With r2SCAN, we obtain for Ba2Mg6Si2Ge [Amm2] a density of states within about 0.4 eV of the Fermi level of 0.359 states/eV per atom.